Simulation summary

Calculations on L21 Ru2FeSn with DFT (PBEsol) yield a magnetization M of 1.02 μ_B/atom. As measured, it has a saturation moment per atom of 0.825 μB (Heusler, 77 K, in a field of 7 kOe). With DFT (PBEsol), we obtain for a Si-on-Ga substitution (SiGa) (site 2 of 2) in ordered GaAl0.5In0.5O3 in R3 (1/8 substitution) an a-axis lattice constant of 5.091 Å, a unit-cell edge length c of 13.59 Å, a mean dopant-site bond length (CN = 6) of 1.858 Å and a relative variation of the volume per atom of 0.105 %. Calculations on a (110)-oriented cubic indium phosphide surface in F-43m (t_film = 10.5 Å) with DFT (PBE) yield a conduction band minimum below the vacuum level of 4.14 eV. In experiments on it, the electron affinity is 4.38 eV (single crystal, (110) face, photoelectric threshold minus gap). Calculations on a (10-11)-oriented BaCd2Sb2 surface in P-3m1 (t_film = 7.3 Å) with DFT (PBEsol) yield a mean distance to the closest neighbouring atom of 2.920 Å, a slab thickness between the outermost nuclei of 4.487 Å and a minimum nearest-neighbour distance of 2.765 Å. With DFT (PBEsol), we obtain for the (100) surface of HfO2 in P42/nmc (7.2 Å film) a conduction band minimum below the vacuum level of 2.23 eV. When HfO2 (phase not stated) is measured, the electron affinity is 2.5 eV. With DFT (PBE), we obtain for a (11-20)-oriented Cd2PI surface in P3m1 (t_film = 8.7 Å) a conduction band minimum below the vacuum level of 3.85 eV. Calculations on a Nb-on-Zr substitution (NbZr) (site 1 of 2) in ordered Hf0.25Zr0.5Ti0.25Si in Pm (25% Nb doping) with DFT (PBEsol) yield an average DOS within approximately ±0.4 eV of the Fermi level of 0.376 states/eV per atom. Calculations on RbZnH3 in Pm-3m with DFT-LDA yield an average DOS within approximately ±0.4 eV of the Fermi level of 0.068 states/eV per atom. With DFT (PBE), we obtain for Mg2Pb in Fm-3m an average DOS within approximately ±0.4 eV of the Fermi level of 0.156 states/eV per atom. With DFT (PBEsol), we obtain for a neutral As vacancy (VAs) (site 3 of 3) in Ga2AlAs3 in P-4m2 (pure-element reservoirs, 24-atom supercell) an E_form of 2.82 eV. With DFT (PBE), we obtain for a (010) thin film of tantalum pentoxide (approximately 13 Å thick, with S on the outermost O sites) an average DOS within approximately ±0.2 eV of the Fermi level of 0.539 states/eV per atom. With r2SCAN meta-GGA, we obtain for a Ga-on-Si substitution (GaSi) in MoSi in P213 (6.25% Ga doping) an a-axis lattice constant of 4.869 Å, a mean dopant-site bond length (CN = 13) of 2.811 Å and a relative variation of the volume per atom of 0.545 %.